First-principles data

1. ordered GeS₁.₂₅Se₀.₇₅ (P3m1), +1.2% shear, axes [11̄00] and [0001]: DFT (LDA) calculated Eg 0.00 eV